At the r²SCAN level, the neutral $\mathrm{V_{Cs}}$ defect (next to 2 Br, 3 Cl and 1 H) in Cs$_4$HCl$_2$Br (P2/m, No. 10) (32-atom host supercell) shows a total spin magnetic moment of the cell of 1 μB and a maximum spin magnetic moment on a single atom of 0.357 μB.

At the GAM level, the neutral $\mathrm{V_{Ge}}$ defect in Rb$_2$GeCl$_4$Br$_2$ (I4/mmm, No. 139) (36-atom host supercell) shows a total spin magnetic moment of the cell of 3.999 μB and a maximum spin magnetic moment on a single atom of 0.635 μB.

According to r²SCAN, Re substituting for In in corundum-type In2O3 (R-3c) (1 in 16) (remark: doubtful: the moment doesn't fit the electron count, so bands are partly filled on this k-mesh) has a total spin magnetic moment of the cell of 2.97 μB and a maximum spin magnetic moment on a single atom of 1.748 μB.

According to r²SCAN, the neutral $\mathrm{V_{Sc}}$ defect in LaSc$_2$BiO$_6$ (Pmm2, No. 25) (30-atom host supercell) has a total spin magnetic moment of the cell of 1 μB and a maximum spin magnetic moment on a single atom of 0.565 μB.

According to r2SCAN+rVV10, the $\mathrm{Fe_{Sn}}$ defect in Ag$_2$CdSnSSe$_3$ (Cm, No. 8) (1 in every 4 substituted) has a total spin magnetic moment of the cell of 4.027 μB and a maximum spin magnetic moment on a single atom of 3.550 μB.

According to r2SCAN+D3(BJ), the neutral $\mathrm{Rb_{i}}$ defect in Rb$_3$RhF$_6$ (P$\bar{1}$, No. 2) (30-atom host supercell) has a total spin magnetic moment of the cell of 1 μB and a maximum spin magnetic moment on a single atom of 0.749 μB.

At the vdW-DF2 level, the neutral $\mathrm{Zn_{Cu}}$ defect in Zn-kapellasite (H$_6$Cu$_3$ZnO$_6$Cl$_2$) (36-atom host supercell) shows a total spin magnetic moment of the cell of 4.995 μB and a maximum spin magnetic moment on a single atom of 0.625 μB.

According to PBEsol, N substituting for O (4-fold site) in BaCaRu2O8 (P-1) (1 in 24) has a total spin magnetic moment of the cell of 11 μB and a maximum spin magnetic moment on a single atom of 0.858 μB.